Calculated properties

* cubic ZrCu₂Au (Fm3̄m): SCAN energy of formation -0.38 eV/atom